Task: estimate the DFT-r2SCAN result for monoclinic LaLuAl$_{2}$O$_{6}$ (P2$_{1}$/m, #11) (temperature: 300).
Answer: ratio of the best direction's lattice thermal conductivity to the worst's at 300 K by the Boltzmann equation in r2SCAN 1.19, share of the lattice thermal conductivity that is tunnelling between modes at 300 K by the Boltzmann equation in r2SCAN 11 % and share of the heat-carrying phonons' scattering that is by four-phonon collisions at 300 K by the Boltzmann equation in r2SCAN 8 %

Task: estimate the Boltzmann equation in r2SCAN result for Na5PrW4O16 (I41/a) (temperature: 300).
Answer: ratio of the best direction's lattice thermal conductivity to the worst's at 300 K by the Boltzmann equation in r2SCAN 1.22, mean width of the phonons, as a share of their frequency, in r2SCAN at 300 K 5.6 % and share of the lattice thermal conductivity that is tunnelling between modes in r2SCAN at 300 K 59 %